## conversion of adsorbed CH3C(O)CHC(CH2)O and adsorbed oxygen into adsorbed CH2C(O)CHC(CH2)O and adsorbed OH on Ru(10-15)
RPBE//rev-vdW-DF2 results
remark: not checked against measurements
reaction energy (each species adsorbed separately): -0.11 eV

## tetragonal polymorph of Hf0.5Zr0.5O2 (P42/nmc) with carbon replacing 3.12% of the host cations, σ = 0, single SQS configuration, Zr16Hf15CO64
HSE results
remark: not checked against measurements; the tetragonal cell is distorted, and is tetragonal only on average
calculated band gap (counting any defect levels): 5.83 eV

## interstitial H in a stack of amorphous HfO2 and amorphous SiO2 between TiN(001) electrodes with 1.7 more O per nm², 3.2 Å inside the electrode from interface 1 (with the amorphous HfO2), 8.6×10¹³ per cm²
HSE results
remark: one site in one model; not checked against measurements
formation energy at the electrode's Fermi level (against H2 molecules): 2.28 eV

## amorphous 2:1:1 indium-gallium-zinc oxide, O atom (bonded to 2 Ga and 1 Zn; 3.11 Å from the defect) at an O vacancy (charge +2; the missing O was bonded to 2 In and 1 Ga; nearest metals In at 2.2 Å, Ga at 2.9 Å, Zn at 3.2 Å, In at 3.4 Å and Ga at 3.8 Å)
r²SCAN results
remark: such values missed their lab check; a learned potential made the glass
quadrupole coupling C_Q of ¹⁷O: 4.21 MHz
field-gradient asymmetry η: 0.36

## In-La co-doped wurtzite AlN with 4.17% In and 4.17% La on the cation sites, single-domain, fully relaxed Al44In2La2N48 supercell, one special quasi-random structure
r²SCAN+rVV10 results
clamped-ion piezoelectric constant e33: -0.51 C/m²
internal-strain part of the piezoelectric constant e33: 1.98 C/m²
clamped-ion elastic constant C33: 446 GPa

## TS2 for Si–O bond cleavage in Si(OSiH3)(OH)2-OH (SiO2 cluster model) by aqueous HF2⁻, 3 further explicit waters, etchant at 1 mol/L, associative path; at this point: 2 H transfers
ωB97M-V/SMD//B3LYP-D4 results
Si-O Wiberg bond order (bond to the leaving group): 0.51
intrinsic atomic orbital charge on the central Si: 1.91 e
intrinsic atomic orbital charge on the leaving O: -0.82 e

## monoclinic HfO2 (#14), W on the Hf site, charge -1, spin 3/2, about C1 symmetry, nucleus: W with 7 O at 2.03 to 2.72 Å, part of the defect and with the most spin
HSE results
remark: transition-metal guests' couplings missed their lab check; much of the isotropic part may be the PAW potential's error; the PAW potential made test molecules' isotropic parts too large; the orbital term is left out, and may be large; the isotropic part lacks core polarization; in a test radical the isotropic part was over 25% off the all-electron value
principal ¹⁸³W hyperfine value (smallest in size): -168 MHz
principal ¹⁸³W hyperfine value (middle in size): -172 MHz
principal ¹⁸³W hyperfine value (largest in size): -175 MHz

## amorphous Ga-Zn oxide (Ga:Zn = 1:2), O atom (neighbours Ga at 1.87 Å (which has 4 O), Ga at 1.95 Å (6 O), Zn at 2.06 Å (4 O), Zn at 2.08 Å (4 O); 3.28 Å from the defect) at an O vacancy (charge +1; the missing O was bonded to 2 Ga and 1 Zn; nearest metals Zn at 1.8 Å, Ga at 1.9 Å, Ga at 2.3 Å, Zn at 2.8 Å and Ga at 3.4 Å)
HSE06 on r²SCAN geometries results
remark: a learned potential made the glass; it may ionize in a larger cell; this form is never the stable one in HSE06
net s spin on the atom (in its PAW sphere): 0.005 electrons
net p spin on the atom (in its PAW sphere): 0.031 electrons

## HfSiO4 (#141), Si-H pair (Si_Hf–H_i), charge -1, C1 symmetry, local vibrational mode: the 4th highest of 4, mainly a stretch of O-Si, in a phonon gap
r²SCAN results
remark: its lab check passed, but had no case like this
isotope shift of the harmonic wavenumber (³⁰Si in place of ²⁸Si at the defect's Si): -5.0 cm-1
isotope shift of the harmonic wavenumber (¹⁸O in place of ¹⁶O at an O 1.72 Å from the defect's Si): -13.9 cm-1

## Si at the coincidence interface of Cu(111) with bcc Ta(110), one solute atom per 0.78 nm², matched at 14:10 surface cells, rotated by 10.2°, Ta strained by 3.1% and -2.7%
RPBE results
remark: the same calculation in r2SCAN missed its lab check; an idealized interface, with no sites tried inside the Ta; the conductor would break within itself first
Rice-Wang change in the work of separation per solute atom (negative if embrittling) (solute on the Ta fracture surface): -0.12 eV

## amorphous 3:2:1 indium-gallium-zinc oxide, Ga atom (bonded to 4 O; 2.96 Å from the defect) at interstitial H (charge +1; as a hydroxyl; nearest metals Zn at 2.4 Å, Ga at 2.5 Å, In at 2.6 Å, In at 2.9 Å and Ga at 3.0 Å)
r²SCAN results
remark: such values missed their lab check; a learned potential made the glass; the sign means little, as η is near 1
quadrupole coupling C_Q of ⁷¹Ga: -12.1 MHz
field-gradient asymmetry η: 0.90

## bare Pt(111) slab, reaction MoO2Cl2 → MoO2Cl* + Cl* at a full inhibitor layer of bis(dimethylamino)dimethylsilane (bound by SiMe2(NMe2)2 → SiC6H17N2* + ½ H2; 1.2 per nm²), 1.67 nm² surface unit cell, gas-phase pressure of 10 Pa
transition-state theory on r²SCAN+rVV10 results
remark: not checked against measurements; from a constrained structure, not a true saddle; with estimated vibrations
log10 of the reverse rate constant in s⁻¹ (400 °C): 11.5
log10 of the forward rate per site in s⁻¹, ignoring the reverse reaction (400 °C): 4.2

## surface-bound NO layer on (010)-oriented ScSi with scandium–silicon termination (unit cell with c < a < b), slab cell with a surface area of 1.16 nm²
harmonic free energies on RPBE//rev-vdW-DF2 results
remark: not checked against measurements; rough, and ignores reactions; a lower bound, as no denser layer was counted
equilibrium coverage (200 °C, under 10 Pa of NO): 8.6 per nm²
equilibrium coverage (300 °C, under 10 Pa of NO): 8.6 per nm²
equilibrium coverage (400 °C, under 10 Pa of NO): 6.9 per nm²

## [NbO(C2H4NO2)(OH)3]⁻ dissolved in water, distorted octahedral, singlet, ligand bound by 1 amine N and 1 carboxyl O; ligand, in any protonation state: glycinate
B3LYP-D4/C-PCM with no outer waters results
O-H bond length of the most positive H: 0.970 Å
zero-point energy: 290.4 kJ/mol
coordination number of Nb: 6

## amorphous TiO2 surface bearing 4.1 OH groups per nm², reaction O-H* + Hf(MeCp)2Me(OMe) → O-Hf(MeCp)2(OMe)* + CH4 (Hf(MeCp)2Me(OMe) = methoxo(methyl)bis(methylcyclopentadienyl)hafnium), 1.46 nm² surface unit cell, gas-phase pressure of 10 Pa
transition-state theory on HSE06-D3(BJ)//r²SCAN+rVV10 results
remark: r2SCAN+rVV10 missed its lab check on sticking probabilities; one patch of a glass that a learned potential made
log10 of the net rate per site in s⁻¹, ignoring competing reactions (150 °C): 4.1
log10 of the net rate per site in s⁻¹, ignoring competing reactions (250 °C): 4.1
log10 of the net rate per site in s⁻¹, ignoring competing reactions (350 °C): 4.0
log10 of the net rate per site in s⁻¹, ignoring competing reactions (450 °C): 3.7

## bixbyite In2O3 (#206), F at an interstitial site, charge -1, atom: O with 4 In at 2.09 to 2.32 Å and 1 F at 2.45 Å, 2.4 Å from the defect
PBEsol ΔSCF on r²SCAN geometries results
remark: such values missed their lab check
core-level O 1s binding-energy shift (relative to the perfect crystal): -0.64 eV

## H-terminated Si(111) (one H per surface Si atom), etch step (*Si)3Si• + NF3(g) → (*Si)3SiF + NF2(g) (the dangling bond taking F from NF3), A_cell = 1.15 nm²
r²SCAN+rVV10 results
remark: its k-points omit Γ, so the gap may be too wide
lowest unoccupied level of the slab (after the step, with any gaseous product gone, relative to vacuum): -3.83 eV

## H interstitial in amorphous Ga-Zn-O (Ga:Zn = 1:1), sample #2 (162 atoms), Fermi level at the CBM, relative to ½H2
DD-PBE0 results
remark: a learned potential made the glass; not checked against measurements
formation energy at the most stable site (charge -1, counting only the hydride at -1): -0.77 eV

## H-precovered 4H-SiC(000-1) surface with bilayer steps, bare only where the reaction needs open sites, reaction Al(CH3)3(g) → Al(CH3)2* + CH3* (dissociative adsorption) at two neighbouring atoms of a step's edge (bare Si and bare Si), in-plane supercell area 2.62 nm²
HSE06-D3(BJ)//r²SCAN+rVV10 results
remark: not checked against measurements; a structure isn't fully relaxed; its electronic state is in doubt
adsorption energy before reaction (negative if bound): -1.86 eV
reaction energy (from the separated reactants to the product): -3.32 eV

## gas-phase reaction HfCp2Cl2 + Si(OH)(NH2)3 → Hf(OSi(NH2)3)CpCl2 + CpH, second reactant: a molecular model of a silanol on nitride; surface modeled: silicon nitride
PBE0-D3(BJ)//ωB97X-D3(BJ) results
remark: not checked against measurements
reaction enthalpy at 298 K: -17.5 kJ/mol

## clean MgO(100) slab, surface Mg atom (bonded to 5 O; 2.2 Å below the adsorbate-free surface's top heavy atom) beside intact adsorbed SiH2Cl2, adsorbed at an areal density of 0.71/nm²
HSE06 ΔSCF on r²SCAN+rVV10 geometries results
remark: its lab check passed, but had no case like this; a bond of the surface opens
core-level Mg 2p3/2 binding-energy shift (relative to the substrate's own line): 0.50 eV

## TiSi2 (#70), Ru on the Si site
PBEsol on r²SCAN geometries results
remark: not checked against measurements
solution energy (against bulk Ru and bulk Si): 1.56 eV

## the aqueous cleavage of the Zr-O bond of Zr(OH)3-OZr(OH)3 (a cluster model of ZrO2) by H2PO4⁻, 3 further explicit waters, etchant at 1 mol/L, a path on which the metal first binds the new group
ωB97M-V/C-PCM//B3LYP-D4 results
remark: this method missed its lab check; the change with temperature is unreliable; the metal has fewer neighbors than in many solids, so may react far more easily than its film; the metal may hold too few waters; ωB97M-V's barriers on metals are below measured ones; forms with a further bridge, which can be much lower, were left out
log10 of the Eyring rate per bond in s⁻¹ (80 °C, 1 mol/L of etchant): 2.0
log10 of the Eyring rate per bond in s⁻¹ (160 °C, 1 mol/L of etchant): 4.0

## bare TiN(100), reaction RuO4 → RuO3* + O* at a full inhibitor layer of trimethoxy(propyl)silane (bound by Si(nPr)(OMe)3 → SiC5H13O2* + CH3O*; 1.7 per nm²), less one molecule per cell,, 1.78 nm² cell, gas at 10 Pa
transition-state theory on optB88-vdW//r²SCAN+rVV10 results
remark: not checked against measurements; from a constrained structure, not a true saddle; its electronic state is in doubt; with estimated vibrations
log10 of the reaction probability per collision (250 °C): 0.0